Computed values

DFT (PBEsol) predicts that Ti₃Ru₂Cu (space group P3̄m1) (with the lattice vectors of Ti₃Co₂Cu) has a density of states within about 0.2 eV of the Fermi level of 0.576 states/eV per atom.
r2SCAN+rVV10 predicts that Ca₄Ni₄Cd (space group C2/m) (with the lattice vectors of Ca₄Ni₄Ga) has a density of states within about 0.2 eV of the Fermi level of 0.470 states/eV per atom.
WC predicts that BaSn₅ (space group P6/mmm) (remark: doubtful) has a density of states within about 0.2 eV of the Fermi level of 0.421 states/eV per atom.
rSCAN gives Mg3In2Ga3 (space group Immm) a density of states within about 0.2 eV of the Fermi level of 0.372 states/eV per atom.
DFT (PBEsol) predicts that Y₄LuP₅ (space group I4/m) (+3% (001) biaxial strain) has a density of states within about 0.2 eV of the Fermi level of 0.112 states/eV per atom, an energy relative to the unstrained cell of 26.36 meV/atom and a mean in-plane stress, positive in tension of 6.083 GPa.
rVV10 predicts that TaF4 (space group I4/mmm) has a density of states within about 0.2 eV of the Fermi level of 0.594 states/eV per atom, a shear modulus (Hill average) of 36.45 GPa, a Young's modulus (Hill average) of 89.28 GPa, an elastic constant C11 of 305.9 GPa, an elastic constant C12 of 8.62 GPa and an elastic constant C13 of -2.46 GPa.
HISS gives La2Rh4PdBi3 (space group P-4m2) a density of states within about 0.2 eV of the Fermi level of 0.342 states/eV per atom.
DFT (PBEsol) gives Ta₂VMo₅ (space group I4/mmm) a density of states within about 0.2 eV of the Fermi level of 0.532 states/eV per atom, a shear modulus (Hill average) of 104.0 GPa, a Young's modulus (Hill average) of 274.6 GPa, an elastic constant C11 of 381.6 GPa, an elastic constant C12 of 218.4 GPa and an elastic constant C13 of 162.1 GPa.
DFT (PBEsol) predicts that Mg2ScAl (space group I4/mmm) has a density of states within about 0.2 eV of the Fermi level of 0.601 states/eV per atom.
DFT (PBEsol) gives Ru4Ni5Pt (space group Amm2) (on the lattice of Co4Ni5Pt) a density of states within about 0.2 eV of the Fermi level of 1.209 states/eV per atom.
DFT (PBEsol) predicts that Pd₂Ni₃B₂ (space group C2/m) has a density of states within about 0.2 eV of the Fermi level of 0.454 states/eV per atom.
vdW-DF-cx predicts that Hg₄SeS₃ (space group Cmmm) has a density of states within about 0.2 eV of the Fermi level of 0.442 states/eV per atom.